DFT results

With HISS, we obtain for Mg4 O3 S1 in #121 (at 12 GPa) a calculated minimum direct energy gap of 6.433 eV.
Calculations on Ag1 Cs2 Cu1 Po2 in #115 with SCAN+rVV10 (remark: doubtful: it includes the strain energy of another functional's geometry) yield an enthalpy of mixing ΔH_mix from the P4/nmm end members CsAgPo and CsCuPo of 19.70 meV atom⁻¹.
Calculations on InSb-IV in Cmcm (+1.2% uniaxial strain along [100]) with GGA-PBEsol yield a lowest optical phonon frequency at Γ (imaginary shown as negative) of 17.29 cm⁻¹.
With HSE, we obtain for Al2 Mg6 N1 in #225 (on the lattice of Mg6Ga2N) a calculated E_gap of 0.00 eV.